First-principles data

α-gallium(III) nitride, zinc replacing gallium next to manganese replacing gallium, charge -1, spin 2, about Cs symmetry, nucleus: N with 1 Mn at 1.89 Å, 2 Ga at 1.91 Å and 1 Zn at 2.09 Å, 1.89 Å from the atom with the most spin / r²SCAN on HSE06 geometries (remark: the sign means little, as η is near 1) / ¹⁴N quadrupole coupling constant e²qQ/h: 0.97 MHz
boron nitride (F-43m), boron-on-nitrogen antisite, charge -1, spin 1/2, about C3v symmetry, nucleus: N with 4 B at 1.56 Å, 5.04 Å from the atom with the most spin, mean of 3 alike / r²SCAN on HSE06 geometries / ¹⁴N quadrupole coupling constant e²qQ/h: -0.11 MHz / net spin within the atom's Voronoi cell: 0.004 electrons
wurtzite aluminium nitride (P6₃mc), gallium replacing aluminum next to calcium replacing aluminum, charge 0, spin 1/2, about C1 symmetry, nucleus: N with 4 Al at 1.86 to 1.91 Å, 2.79 Å from the atom with the most spin / r²SCAN on HSE06 geometries / ¹⁴N quadrupole coupling constant e²qQ/h: 0.10 MHz / net spin within the atom's Voronoi cell: 0.059 electrons